1. AsP3 (space group P-1): PET-OMat-S (machine-learned potential) (remark: doubtful: it includes the strain energy of another functional's geometry) enthalpy of mixing ΔH_mix with respect to pure Cmce phosphorus and Cmce arsenic 24.02 meV atom⁻¹